r2SCAN+rVV10 gives a Co atom (bonded to 3 C and N, and to Al of the surface) of intact adsorbed Co(CO)3(NO) on pristine NiAl(110) (surface coverage 1.08 nm⁻²) a shortest bond length Co-C of 1.76 Å, a longest bond length Co-C of 1.94 Å, a bond length Co-N of 1.87 Å, a bond length Co-Al (to the surface) of 2.56 Å and a height above the adsorbate-free surface's top heavy atom of 2.0 Å.
r2SCAN+rVV10 gives a Co atom (bonded to 3 C and N, and to Si of the surface) of intact adsorbed Co(CO)3(NO) on adsorbate-free Si(100) with buckled Si-Si dimers in a p(2×2) arrangement (surface coverage 0.85 nm⁻²) a shortest bond length Co-C of 1.75 Å, a longest bond length Co-C of 1.93 Å, a bond length Co-N of 1.87 Å, a bond length Co-Si (to the surface) of 2.42 Å and a height above the adsorbate-free surface's top heavy atom of 1.7 Å.
r2SCAN+rVV10 gives a Co atom (bonded to 3 C and N, and to Si and Ni of the surface) of intact adsorbed Co(CO)3(NO) on clean NiSi(010) (Pnma setting, b the shortest axis) (surface coverage 0.89 nm⁻²) (remark: the thin slab distorts; the surface is metastable, as it has a lower form; partly dissociated, with a bond stretched by over 18%; a bond of the surface opens) a shortest bond length Co-C of 1.75 Å, a longest bond length Co-C of 1.83 Å, a bond length Co-N of 2.02 Å, a bond length Co-Si (to the surface) of 2.44 Å, a bond length Co-Ni (to the surface) of 2.63 Å and a height above the adsorbate-free surface's top heavy atom of 1.9 Å.
r2SCAN+rVV10 gives a Co atom (bonded to 4 C, and to N and Ti of the surface) of intact adsorbed CoCp(CO)2 on pristine TiN(100) (surface coverage 0.86 nm⁻²) (remark: partly dissociated, with a bond stretched by over 18%) a shortest bond length Co-C of 1.73 Å, a longest bond length Co-C of 2.25 Å, a bond length Co-N (to the surface) of 1.93 Å, a bond length Co-Ti (to the surface) of 2.69 Å and a height above the adsorbate-free surface's top heavy atom of 1.8 Å.
r2SCAN+rVV10 predicts that a Co atom (bonded to 5 C and Co, and to 2 Al and Ru of the surface) of intact adsorbed dicobalt hexacarbonyl tert-butylacetylene on pristine RuAl(110) (surface coverage 1.00 nm⁻²) (remark: at best metastable, as a reacted form is lower) has a shortest bond length Co-C of 1.93 Å, a longest bond length Co-C of 2.07 Å, a bond length Co-Co of 2.50 Å, a shortest bond length Co-Al (to the surface) of 2.57 Å, a longest bond length Co-Al (to the surface) of 2.59 Å and a bond length Co-Ru (to the surface) of 2.63 Å.